HSE06 gives the B(Si)-B(Si) associate in β-Si3N4 in P63/m, No. 176 (charge -1, spin 1/2, about Cs symmetry, nucleus: N with 2 B at 1.71 to 1.73 Å and 1 Si at 1.81 Å, with the most spin) an isotropic hyperfine parameter A_iso of ¹⁴N of 37.2 MHz, a ¹⁴N dipolar HFCC A_dip (A∥ = A_iso + 2A_dip) of 39.9 MHz, an e²Qq/h (¹⁴N) of 3.46 MHz, a nuclear quadrupole coupling asymmetry η of 0.05, an atomic spin population (Voronoi partitioning) of 0.822 electrons and a Ns↑ − Ns↓ in the atom's PAW sphere of 0.024 electrons.